{"compound": "Zr4Ta4Se3S", "space_group": "I4mm", "method": "optB88-vdW", "remark": "doubtful: it includes the strain energy of another functional's geometry", "heat of formation [eV/atom]": -0.88}